Q: What does DFT-HSE06 give for trigonal In$_{2}$AlAs$_{2}$Sb [P3m1]?
A: The lowest optical phonon frequency at Γ (imaginary shown as negative) is 38.69 1/cm.

Task: estimate the DFT-HSE06 result for thortveitite-type cobalt(II) pyroarsenate (at 5 GPa).
Answer: maximum site-projected spin moment 2.710 μ_B

Q: What does DFT-r2SCAN give for GdFe2Si2 [I4/mmm] (remark: doubtful)?
A: The lowest optical phonon frequency at Γ (imaginary shown as negative) is 142.3 1/cm.

Q: What does PET-OMAD-S (machine-learned potential) give for tetragonal BaAg$_{2}$Sn$_{2}$ [I4/mmm] (+1.5% biaxial strain in the (100) plane, other dimensions held)?
A: The energy difference ΔE with respect to the unstrained lattice is 4.626 meV/atom and the mean in-plane normal stress in the tension-positive convention is 1.819 GPa.